- Sc3Sb2Te in P63/mmc, uniaxially strained by +1% along [1-100]: r²SCAN cell volume per atom 25.7 Å^3/atom
- PdPt3Se8 in R-3, under biaxial strain of +0.8% in the (0001) plane: PBEsol+DMFT computed band gap 0.00 eV